Simulation summary

S-adsorbed Si(100) (θ = 0.8 S/nm², clean starting surface: p(2×2), buckled dimers), removal of one surface atom as Si(g), surface unit cell of 1.18 nm² by HSE06//r2SCAN+rVV10 (remark: not checked against measurements; an upper bound) -> ΔE_removal at the most favorable site found, with any ligands drawn from the surface 4.69 eV
initially bare tetragonal SrTiO3(001), SrO-ended, after adsorbing 5.0 HBr per nm², removal of one surface atom as H2O(g), 1.21 nm² cell by RPBE//r2SCAN+rVV10 (remark: not checked against measurements; a rebuilt layer, which a real surface needn't reach; an upper bound) -> ΔE_removal at the most favorable site found, with any ligands drawn from the surface 1.12 eV